DFT results

compound  system  theory  remark  result
non-crystalline InGaZnO4  In atom (neighbours O at 2.11, 2.12 and 2.19 Å; H at 1.98 Å; nearest metal Zn at 2.99 Å; 1.94 Å from the defect) with the most spin in its sphere at an O vacancy holding one H (charge 0; as H on metal; the missing O was bonded to 2 In and 1 Zn; nearest metals In at 1.9 Å, In at 2.2 Å, Zn at 2.4 Å, Ga at 3.4 Å and Ga at 3.6 Å)  r2SCAN  a learned potential made the glass; it may ionize in a larger cell; this form is never the stable one in HSE06  s-projected atomic spin population (PAW sphere) 0.156 electrons; on-site p spin magnetisation within the PAW radius 0.055 electrons; d component of the site-projected spin magnetisation (PAW sphere) 0.001 electrons
a-Ga-Zn-O (cation ratio Ga:Zn = 5:1)  O atom (neighbours Ga at 1.87 Å (which has 4 O), Ga at 1.90 Å (3 O), Zn at 2.05 Å (4 O), Zn at 2.23 Å (5 O); 3.41 Å from the defect) at an O vacancy (charge +1; the missing O was bonded to 3 Ga; nearest metals Ga at 2.0 Å, Ga at 2.4 Å, Ga at 2.5 Å, Ga at 3.1 Å and Zn at 3.5 Å)  r2SCAN  a learned potential made the glass; this form is never the stable one in HSE06  s-projected atomic spin population (PAW sphere) 0.009 electrons; on-site p spin magnetisation within the PAW radius 0.051 electrons
amorphous In-Ga-Zn oxide (In:Ga:Zn = 5:1:6)  In atom (neighbours O at 2.08, 2.11, 2.12, 2.23 and 2.23 Å; nearest metal Zn at 2.92 Å; 4.81 Å from the defect) at an O vacancy (charge +1; the missing O was bonded to 2 In, 1 Ga and 1 Zn; nearest metals Ga at 1.8 Å, In at 2.0 Å, Zn at 2.4 Å, In at 2.7 Å and In at 3.6 Å)  HSE06 on r2SCAN geometries  a learned potential made the glass; this form is never the stable one in HSE06  s-projected atomic spin population (PAW sphere) 0.002 electrons; on-site p spin magnetisation within the PAW radius 0.002 electrons; d component of the site-projected spin magnetisation (PAW sphere) 0.001 electrons
a-Ga-Zn-O (cation ratio Ga:Zn = 2:1)  Ga atom (neighbours O at 1.83, 1.88, 2.03 and 2.03 Å; H at 1.72 Å; nearest metal Ga at 2.84 Å; 1.72 Å from the defect) at an O vacancy holding one H (charge 0; as H on metal; the missing O was bonded to 3 Ga; nearest metals Ga at 1.7 Å, Ga at 1.9 Å, Ga at 2.2 Å, Zn at 3.1 Å and Ga at 3.1 Å)  HSE06 on r2SCAN geometries  a learned potential made the glass; this form is never the stable one in HSE06  s-projected atomic spin population (PAW sphere) 0.023 electrons; on-site p spin magnetisation within the PAW radius 0.037 electrons; d component of the site-projected spin magnetisation (PAW sphere) 0.009 electrons